Computed values

With r2SCAN+rVV10, for the best-conducting or the mean polarisation, we obtain for InGaBi2 in P-4m2 (remark: above a zero of ε1 at 0.86 eV that is too damped to count) an energy of the lowest plasmon for the best-conducting or the mean polarisation of 13.20 eV.

Calculations on NaCl-type scandium monoselenide with r2SCAN, for the best-conducting or the mean polarisation yield an energy of the lowest plasmon for the best-conducting or the mean polarisation of 2.50 eV.

Calculations on Hf₃O in R3̄c, #167 (wavelength: 555, thickness: 200) with PBEsol, for the best-conducting or the mean polarisation (remark: above a zero of ε1 at 0.32 eV that is too damped to count) yield an energy of the lowest plasmon for the best-conducting or the mean polarisation of 14.52 eV.

With r2SCAN, for the best-conducting or the mean polarisation, we obtain for Ti₂TaAlC₂ in P6₃/mmc, #194 (remark: above a zero of ε1 at 0.80 eV that is too damped to count) an energy of the lowest plasmon for the best-conducting or the mean polarisation of 18.35 eV.

With r2SCAN+rVV10, for the best-conducting or the mean polarisation, we obtain for LaRhIn₂ in Cmcm, #63 (remark: above a zero of ε1 at 1.11 eV that is too damped to count) an energy of the lowest plasmon for the best-conducting or the mean polarisation of 12.65 eV.

With r2SCAN, for the best-conducting or the mean polarisation, we obtain for ScCuSi in P-62m (remark: above a zero of ε1 at 0.53 eV that is too damped to count) an energy of the lowest plasmon for the best-conducting or the mean polarisation of 16.54 eV.

With r2SCAN+rVV10, for the best-conducting or the mean polarisation, we obtain for Nd4ZnTe3 in Cmmm (remark: above a zero of ε1 at 0.95 eV that is too damped to count) an energy of the lowest plasmon for the best-conducting or the mean polarisation of 14.33 eV.

Calculations on LiY₁₂Co₆ in Im3̄, #204 with r2SCAN, for the best-conducting or the mean polarisation (remark: above a zero of ε1 at 0.38 eV that is too damped to count) yield an energy of the lowest plasmon for the best-conducting or the mean polarisation of 12.59 eV.

With r2SCAN, for the best-conducting or the mean polarisation, we obtain for cubic strontium chromite an energy of the lowest plasmon for the best-conducting or the mean polarisation of 1.21 eV.

Calculations on DyNi₆Si₄ in P6̄m2, #187 with r2SCAN, for the best-conducting or the mean polarisation (remark: above a zero of ε1 at 1.46 eV that is too damped to count) yield an energy of the lowest plasmon for the best-conducting or the mean polarisation of 18.55 eV.

With r2SCAN+rVV10, for the best-conducting or the mean polarisation, we obtain for Zr3ZnN in Cmcm (remark: above a zero of ε1 at 1.37 eV that is too damped to count) an energy of the lowest plasmon for the best-conducting or the mean polarisation of 15.79 eV.

Calculations on trimanganese silicide (Mn₃Si) in Fm3̄m, #225 with r2SCAN, for the best-conducting or the mean polarisation (remark: above a zero of ε1 at 0.77 eV that is too damped to count) yield an energy of the lowest plasmon for the best-conducting or the mean polarisation of 21.41 eV.